Simulation summary

1. CdZrCu₄ (space group #216): PBEsol formation energy -0.17 eV/atom
2. ZnPo (space group F-43m): PET-MAD-S 1.6 (machine-learned potential) formation energy -0.34 eV/atom
3. ordered GaP₀.₇₅As₀.₂₅ (space group #160): LDA formation energy -0.38 eV/atom
4. Ga₃AlBSb₅ (space group #160): BLYP (remark: doubtful: it includes the strain energy of another functional's geometry) formation energy -0.01 eV/atom
5. LaAuAl (space group #187): MS-PBEl formation energy -0.78 eV/atom
6. Ta5Pt (space group C2/m): PET-OMAD-S (machine-learned potential) formation energy -0.24 eV/atom
7. Ca₃Nb₂TiO₉ (space group #164): PBEsol formation energy -2.95 eV/atom
8. Hf₂CrNi (space group #123): r2SCAN+rVV10 (remark: doubtful: it includes the strain energy of another functional's geometry) formation energy -0.15 eV/atom
9. LiSr₂RuO₆ (space group #87): N12 formation energy -1.81 eV/atom
10. CH₇Ga₃O (space group #2): r2SCAN+D3(BJ) formation energy 0.10 eV/atom
11. Cu₂CdGeS₂Te₂ (space group #42): SOGGA formation energy -0.21 eV/atom
12. La₂NiAlO₆ (space group #148): r2SCAN+rVV10 formation energy -3.08 eV/atom